We ran r²SCAN on Zr3Co4Si4 (Immm, No. 71) (-2.4% (001) biaxial strain, out-of-plane dimension fixed) (remark: doubtful) and found that its energy relative to the unstrained cell is 24.25 meV/atom. When Zr4Ru2NiGa (R-3m, No. 166) is calculated with r²SCAN, the volume is 17.5 Å³/atom. We ran r2SCAN+D3(BJ) on CrCl6 (P-31m) and found that its magnetic moment is 0.00 μB/atom. We ran r²SCAN on UNCl (P4/nmm, No. 129) and found that its magnetic moment is 0.67 μB/atom. When Mg2PbZnS4 (P3m1, No. 156) is calculated with r²SCAN (remark: doubtful), the hole mass (harmonic mean over directions) is 1.677 m_e. When La2Pd4GaAl3 (P-4m2, No. 115) is calculated with AM05, the theoretical band gap is 0.00 eV. When K2AlH5 (P4/mmm, No. 123) is calculated with r²SCAN, the elastic Debye temperature is 437.3 K. When chalcopyrite AgGaS2 (I-42d, No. 122) (biaxially strained by +1.6% in the (100) plane) is calculated with MACE-MPA-0+D3(BJ) (machine-learned potential), the energy relative to the unstrained cell is 1.590 meV/atom and the mean in-plane stress, positive in tension is 0.761 GPa.